DFT results

MACE-MPA-0 (machine-learned potential) predicts that LiZrAu4 (space group F-43m) has a bulk modulus K of 108 GPa.
SevenNet-l3i5 (machine-learned potential) gives the neutral point defect Al(S) (site 2 of 3) in AlLi5S4 (space group P21/m, No. 11) (40-atom simulation cell, with respect to the elemental phases) an E_form of 5.16 eV.
GGA-PBEsol gives the point defect Pb(Al) (next to 1 Al and 11 Cu) in Al3Cu8 (space group C2/m, No. 12) (doped with 11.1% lead) an electronic density of states near the Fermi level (within about 0.4 eV) of 0.266 states/eV per atom.
HISS gives the (10-10) surface of InAl2C (space group P63/mmc) (5.4 Å film) a calculated band-gap energy of 0.00 eV.
GGA-PBEsol predicts that Rh3Ca2P (space group R-3m, No. 166) has an electronic density of states near the Fermi level (within about 0.4 eV) of 0.507 states/eV per atom.
GGA-PBEsol predicts that the (001) surface plane of PtCoSi2 (space group P21, No. 4) (4.7 Å thick layer) has a workfunction of 4.99 eV.
GGA-PBEsol gives the neutral point defect V(Pd) (14-fold site) in Al3Pd4Y (space group R-3m, No. 166) (32 atoms/cell) an electronic density of states near the Fermi level (within about 0.4 eV) of 0.424 states/eV per atom.
r²SCAN gives the point defect Pb(Ga) in GaFe3 (space group Pm-3n, No. 223) (1 of 8 replaced) (remark: doubtful) a total spin moment ms of the cell of 59.34 μB.
r²SCAN gives the (100) surface plane of VYGe (space group P4/nmm, No. 129) (3.9 Å thick layer) (remark: doubtful) an electronic density of states near the Fermi level (within about 0.2 eV) of 0.583 states/eV per atom and a largest atomic spin magnetic moment of 0.923 μB.
r2SCAN+rVV10 gives the (10-10) surface plane of Sn4CuAuNi2 (space group P-3m1, No. 164) (7.0 Å thick layer) an electronic density of states near the Fermi level (within about 0.2 eV) of 0.564 states/eV per atom.
PET-MAD-S 1.6 (machine-learned potential) gives In8Ga2As3PSb6 (space group Pm, No. 6) a ΔEf of -0.26 eV per atom.
HSE predicts that Mg4TeSe3 (space group Pm-3m, No. 221) has an onset of the high-absorption region (α ≥ 10/μm) of 4.049 eV, a power reflection coefficient at 589 nm of 20.25 %, a refractive index n (λ = 589 nm) of 2.636, an optical extinction coefficient at a wavelength of 589 nm of 0.004, a refractive index n (λ = 193 nm) of 2.242 and an optical extinction coefficient at a wavelength of 193 nm of 2.337.